Within r2SCAN molecular dynamics, one impact of a neutral 6.8 eV Xe atom on bare Pt(111) (incident at 45° from the normal, on a line that passes 1.30 Å from Pt at the top and 0.93 Å from Pt at the top, slab at 0 K, depths below the host's highest atom, negative above it) (remark: one trajectory, not a mean) is found to have a distance from the impinging particle to its closest neighbor after 128.1 fs of simulation time of 2.20 Å, a distance from the impinging particle to its closest neighbor after 134.1 fs of simulation time of 2.24 Å, a distance from the impinging particle to its closest neighbor after 193.7 fs of simulation time of 2.84 Å, a distance from the impinging particle to its closest neighbor after 250 fs of simulation time of 3.27 Å, a distance from the impinging particle to its closest neighbor after 305.7 fs of simulation time of 4.08 Å and a distance from the impinging particle to its closest neighbor after 361.9 fs of simulation time of 4.71 Å.
Within r2SCAN molecular dynamics, one impact of a neutral 5 eV H atom on clean (100) surface of silicon with buckled dimers in a p(2×2) arrangement (incidence ⊥ surface, top-layer Si 1.79 Å off the incident axis, another Si 0.84 Å off it at depth 1.4 Å, slab T = 0 K, depth from the top host atom (+ below, − above)) (remark: one trajectory, not a mean) is found to have a distance from the impinging particle to its closest neighbor after 11.8 fs of simulation time of 1.31 Å, a distance from the impinging particle to its closest neighbor after 13.8 fs of simulation time of 1.74 Å, a distance from the impinging particle to its closest neighbor after 29.5 fs of simulation time of 1.02 Å, a distance from the impinging particle to its closest neighbor after 31.3 fs of simulation time of 1.37 Å, a distance from the impinging particle to its closest neighbor after 54 fs of simulation time of 1.48 Å and a distance from the impinging particle to its closest neighbor after 78 fs of simulation time of 1.85 Å.
One impact of a neutral 8 eV He atom on W(100) without adsorbates (incident at 90° to the surface plane, undeflected path 1.21 Å from one W and 1.58 Å from a second, both in the topmost layer, target temperature 0 K, depth increasing inward from the highest host atom) was studied in r2SCAN molecular dynamics (remark: one trajectory, not a mean), where its distance from the impinging particle to its closest neighbor after 24.3 fs of simulation time equals 1.60 Å, its distance from the impinging particle to its closest neighbor after 28.8 fs of simulation time equals 1.94 Å, its distance from the impinging particle to its closest neighbor after 32.7 fs of simulation time equals 2.37 Å, its distance from the impinging particle to its closest neighbor after 36.3 fs of simulation time equals 2.88 Å, its distance from the impinging particle to its closest neighbor after 43.4 fs of simulation time equals 3.55 Å and its distance from the impinging particle to its closest neighbor after 47 fs of simulation time equals 3.97 Å.
Within r2SCAN molecular dynamics, one impact of a neutral 15 eV Ar atom on bare monoclinic HfO2(-111) (incident along the normal, on a line that passes 0.80 Å from O 1.2 Å below the top and 1.59 Å from Hf 1.2 Å below the top, slab at 0 K, depths below the host's highest atom, negative above it) (remark: one trajectory, not a mean) is found to have a distance from the impinging particle to its closest neighbor after 1.3 fs of simulation time of 3.73 Å, a distance from the impinging particle to its closest neighbor after 8.9 fs of simulation time of 3.24 Å, a distance from the impinging particle to its closest neighbor after 16.6 fs of simulation time of 2.83 Å, a distance from the impinging particle to its closest neighbor after 24.3 fs of simulation time of 2.32 Å, a distance from the impinging particle to its closest neighbor after 32.9 fs of simulation time of 1.89 Å and a distance from the impinging particle to its closest neighbor after 41.6 fs of simulation time of 1.94 Å.
One impact of a neutral 25 eV H atom on ML MoS₂ (incident along the normal, aimed at a point 0.1 Å from the highest Mo atom, on a line that passes 1.77 Å from S at the top and 1.80 Å from S at the top, slab at 0 K, depths below the host's highest atom, negative above it) was studied in r2SCAN molecular dynamics (remark: one trajectory, not a mean), where its distance from the impinging particle to its closest neighbor after 0.1 fs of simulation time equals 2.99 Å, its distance from the impinging particle to its closest neighbor after 1 fs of simulation time equals 2.51 Å, its distance from the impinging particle to its closest neighbor after 2 fs of simulation time equals 2.11 Å, its distance from the impinging particle to its closest neighbor after 2.9 fs of simulation time equals 1.84 Å, its distance from the impinging particle to its closest neighbor after 3.8 fs of simulation time equals 1.45 Å and its distance from the impinging particle to its closest neighbor after 5 fs of simulation time equals 0.80 Å.
Within r2SCAN molecular dynamics, one impact of a neutral 5 eV Ar atom on graphite (0001) substrate (incidence angle 60° from the surface normal, impact parameters 1.62 and 0.99 Å to two top-layer C atoms, slab at 0 K, depth measured from the topmost host atom, positive inward) (remark: one trajectory, not a mean) is found to have a distance from the impinging particle to its closest neighbor after 88.4 fs of simulation time of 2.76 Å, a distance from the impinging particle to its closest neighbor after 104 fs of simulation time of 2.99 Å, a distance from the impinging particle to its closest neighbor after 119.6 fs of simulation time of 3.17 Å, a distance from the impinging particle to its closest neighbor after 150.7 fs of simulation time of 3.48 Å and a distance from the impinging particle to its closest neighbor after 166.3 fs of simulation time of 3.65 Å.
One impact of a neutral 15 eV Ar atom on amorphous SiO₂ with free OH at a surface density of 1.4 groups/nm² (incident along the normal, aimed at a point 0.1 Å from the middle of the widest gap between the top atoms, on a line that passes 0.78 Å from O 3.4 Å below the top and 1.48 Å from Si 3.7 Å below the top, slab at 0 K, depths below the host's highest atom, negative above it) was studied in r2SCAN molecular dynamics (remark: one trajectory, not a mean; a learned potential made the glass), where its distance from the impinging particle to its closest neighbor after 1.3 fs of simulation time equals 3.35 Å, its distance from the impinging particle to its closest neighbor after 8.8 fs of simulation time equals 2.97 Å, its distance from the impinging particle to its closest neighbor after 16.3 fs of simulation time equals 2.71 Å, its distance from the impinging particle to its closest neighbor after 23.8 fs of simulation time equals 2.25 Å, its distance from the impinging particle to its closest neighbor after 32.8 fs of simulation time equals 1.91 Å and its distance from the impinging particle to its closest neighbor after 46.3 fs of simulation time equals 2.03 Å.
One impact of a neutral 50 eV Ar atom on Cu(111) without adsorbates (normal impact on a slab at 0 K, aimed 0.1 Å off center in the widest gap between top atoms, with top Cu atoms 1.36 and 1.47 Å off the incident axis, signed depth from the topmost host atom, negative outward) was studied in r2SCAN molecular dynamics (remark: one trajectory, not a mean), where its distance from the impinging particle to its closest neighbor after 22.7 fs of simulation time equals 1.53 Å, its distance from the impinging particle to its closest neighbor after 29.2 fs of simulation time equals 1.64 Å, its distance from the impinging particle to its closest neighbor after 90.4 fs of simulation time equals 2.66 Å, its distance from the impinging particle to its closest neighbor after 213.7 fs of simulation time equals 2.45 Å, its distance from the impinging particle to its closest neighbor after 301.7 fs of simulation time equals 3.19 Å and its distance from the impinging particle to its closest neighbor after 353 fs of simulation time equals 4.46 Å.
Within r2SCAN molecular dynamics, one impact of a neutral 25 eV F atom on bare Mo(110) (incident along the normal, on a line that passes 0.87 Å from Mo at the top and 0.84 Å from Mo 2.1 Å below the top, slab at 0 K, depths below the host's highest atom, negative above it) (remark: one trajectory, not a mean) is found to have a distance from the impinging particle to its closest neighbor after 21.7 fs of simulation time of 1.62 Å, a distance from the impinging particle to its closest neighbor after 27.5 fs of simulation time of 1.48 Å, a distance from the impinging particle to its closest neighbor after 33.2 fs of simulation time of 1.94 Å, a distance from the impinging particle to its closest neighbor after 38.4 fs of simulation time of 2.35 Å, a distance from the impinging particle to its closest neighbor after 48.9 fs of simulation time of 2.66 Å and a distance from the impinging particle to its closest neighbor after 54.3 fs of simulation time of 2.94 Å.